DFT results

crystal	symmetry	theory	volumetric mass density [g/cm^3]	signed distance to the hull of all other phases (positive above) [meV atom⁻¹]	cohesion energy [eV atom⁻¹]
Cm3TaO7	Cmcm	r2SCAN+rVV10	11.05	6	7.23